Calculated properties

crystal, space group, method, bulk modulus K [GPa]
LiSnBr3, R3c, DFT-r2SCAN, 12
AgIn2AsTe2, Cc, r2SCAN+rVV10, 48
Fe3ZnC, R-3m, DFT-r2SCAN, 161
Ca3Be2Ge4, C2/m, DFT-r2SCAN, 64
Mn2Ga5, P4/mbm, DFT-r2SCAN, 84
Mn2ZnC, P63/mmc, DFT-r2SCAN, 141
Zn3Mn3(AsO4)4, P21/c, r2SCAN+U, 62
Na2Ta4O11, R-3c, DFT-r2SCAN, 166
Co4Ni7Cu, P-3m1, DFT-r2SCAN, 217
Pb3Mn5V2O16, P-3m1, r2SCAN+U, 125
Ra3Y4O9, R32, DFT-r2SCAN, 107
CaCuSn, Imm2, DFT-r2SCAN, 61